First-principles data

## gaseous ZrF4(CO), name: carbonyltetrafluorozirconium
ωB97M-V//ωB97X-D3(BJ) results
remark: DFT may falsely share the charge between the ion's pieces
energy change on geometry relaxation after vertical ionization of the neutral (cation breaks into loosely associated fragments): -1.88 eV